Computed values

With r2SCAN-D4/SMD//B3LYP-D4 with 12 explicit outer waters, we obtain for [Au(H2O)4]³⁺ + C2H7NO ⇌ [Au(C2H7NO)(H2O)3]³⁺ + H2O in water (ligand, in any protonation state: ethanolamine) (remark: the same calculation in ωB97M-V/SMD missed its lab check; the method's mean absolute error on like measurements is 1.9 log units) a log10 of the binding constant at 25 °C of 12.9.
With PBE0-D3(BJ)/SMD//B3LYP-D4 with 12 explicit outer waters, we obtain for the aqueous equilibrium [Cu(H2O)6]²⁺ + C4H4NO2⁻ ⇌ [Cu(C4H4NO2)(H2O)4]⁺ + 2 H2O (ligand, in any protonation state: succinimidate) (remark: the same calculation in ωB97M-V/SMD missed its lab check; the method's mean absolute error on like measurements is 2.2 log units; a structure keeps a stray imaginary mode) a log10 of the binding constant at 25 °C of 9.8.
With ωB97M-V/SMD//B3LYP-D4 with no outer waters, we obtain for the aqueous equilibrium [Sc(H2O)7]³⁺ + C2H4O7P2⁴⁻ ⇌ [Sc(C2H5O7P2)(OH)(H2O)3]⁻ + 3 H2O (ligand, in any protonation state: 1-hydroxyethane-1,1-diphosphonate) (remark: this method missed its lab check; the method's mean absolute error on like measurements is 8.1 log units) a log10 of the binding constant at 25 °C of 46.9 and a standard Gibbs energy of reaction at 25 °C of -267.4 kJ/mol.
Calculations on [In(H2O)6]³⁺(aq) + C6H8N3O2⁻(aq) ⇌ [In(C6H8N3O2)(H2O)3]²⁺(aq) + 3 H2O (ligand, in any protonation state: L-histidinate) with r2SCAN-D4/SMD//B3LYP-D4 with 12 explicit outer waters (remark: the same calculation in ωB97M-V/SMD missed its lab check; the method's mean absolute error on like measurements is 1.9 log units; a structure keeps a stray imaginary mode) yield a log10 of the binding constant at 25 °C of 12.2.
Calculations on the aqueous complexation of [Cu(H2O)6]²⁺ by C3H4N2 yielding [Cu(C3H4N2)(H2O)4]²⁺ + 2 H2O (ligand, in any protonation state: imidazole) with PBE0-D3(BJ)/SMD//B3LYP-D4 with 12 explicit outer waters (remark: the same calculation in ωB97M-V/SMD missed its lab check; the method's mean absolute error on like measurements is 2.2 log units) yield a log10 of the binding constant at 25 °C of 7.6.
Calculations on the aqueous equilibrium [Cu(H2O)4]⁺ + S2O3²⁻ ⇌ [Cu(S2O3)(H2O)3]⁻ + H2O (ligand, in any protonation state: thiosulfate) with ωB97M-V/SMD//B3LYP-D4 with 12 explicit outer waters plus a DLPNO-CCSD(T) correction found without them (remark: the same calculation in ωB97M-V/SMD missed its lab check; the method's mean absolute error on like measurements is 2.3 log units) yield a log10 of the binding constant at 25 °C of 12.0.
With PBE0-D3(BJ)/SMD//B3LYP-D4 with 12 explicit outer waters, we obtain for the reaction [Ni(H2O)6]²⁺ + NO2⁻ ⇌ [Ni(NO2)(H2O)4]⁺ + 2 H2O in aqueous solution (ligand, in any protonation state: nitrite) (remark: the same calculation in ωB97M-V/SMD missed its lab check; the method's mean absolute error on like measurements is 2.2 log units) a log10 of the binding constant at 25 °C of 3.6.
With ωB97M-V/SMD//B3LYP-D4 with no outer waters, we obtain for aqueous complex formation ([Mn(H2O)6]^2+ + C2H2N3^- = [Mn(C2H2N3)(H2O)5]^+ + H2O) (ligand, in any protonation state: 1,2,4-triazole) (remark: this method missed its lab check; the method's mean absolute error on like measurements is 8.1 log units) a log10 of the binding constant at 25 °C of 7.8 and a standard Gibbs energy of reaction at 25 °C of -44.8 kJ/mol.
With PBE0-D3(BJ)/SMD//B3LYP-D4 with 12 explicit outer waters, we obtain for the aqueous equilibrium [ScF2(H2O)4]⁺ + F⁻ ⇌ [ScF3(H2O)3] + H2O (remark: the same calculation in ωB97M-V/SMD missed its lab check; the method's mean absolute error on like measurements is 2.2 log units) a log10 of the binding constant at 25 °C of 0.7.
Calculations on C3H3N2⁻ binding to [Cu(H2O)4]⁺ in water to give [Cu(C3H4N2)(OH)] with release of 3 H2O (ligand, in any protonation state: imidazole) with PBE0-D3(BJ)/SMD//B3LYP-D4 with no outer waters (remark: the same calculation in ωB97M-V/SMD missed its lab check; the method's mean absolute error on like measurements is 8.8 log units) yield a log10 of the binding constant at 25 °C of 20.1.
Calculations on the aqueous equilibrium [IrCl3(H2O)3] + Cl⁻ ⇌ [IrCl4(H2O)2]⁻ + H2O with LC-ωPBE-D3(BJ)/SMD//B3LYP-D4 with no outer waters (remark: the same calculation in ωB97M-V/SMD missed its lab check; the method's mean absolute error on like measurements is 8.8 log units) yield a log10 of the binding constant at 25 °C of 8.2.
Calculations on the aqueous equilibrium [Zn(H2O)6]²⁺ + C2H2N3⁻ ⇌ [Zn(C2H2N3)(H2O)5]⁺ + H2O (ligand, in any protonation state: 1,2,4-triazole) with PBE0-D3(BJ)/SMD//B3LYP-D4 with 12 explicit outer waters (remark: the same calculation in ωB97M-V/SMD missed its lab check; the method's mean absolute error on like measurements is 2.2 log units) yield a log10 of the binding constant at 25 °C of 5.7.